Within r²SCAN, the (202̄1) surface plane of GaV₂C (No. 194) is found to have a surface energy γ of 2.2 J/m2.
Within r²SCAN+U, the (110) surface of CaFe2O4 (Cmcm) is found to have a surface energy γ of 1.0 J/m2.
Within r²SCAN, the (103) surface plane of Ni₂ThSi₂ (No. 139) (no spin) is found to have a surface energy γ of 1.5 J/m2.
Within r²SCAN, the (321) surface plane of dicobalt boride (Co₂B) (No. 140) is found to have a surface energy γ of 2.8 J/m2.
Within r²SCAN+rVV10, the (101) surface plane of GaZn₂AgSe₄ (No. 121) is found to have a surface energy γ of 0.6 J/m2.
The (001) surface plane of InSbSe (No. 12) was studied in r²SCAN+rVV10, where its surface energy γ equals 0.1 J/m2.
Within r²SCAN, the (011̄1) surface plane of ReZr₅Ba₂₄O₃₆ (No. 147) (remark: may be polar) is found to have a surface energy γ of 0.8 J/m2.
Within r²SCAN+rVV10, the (001) surface plane of ReZn₃Hg₈Te₁₂ (No. 1) is found to have a surface energy γ of 0.3 J/m2.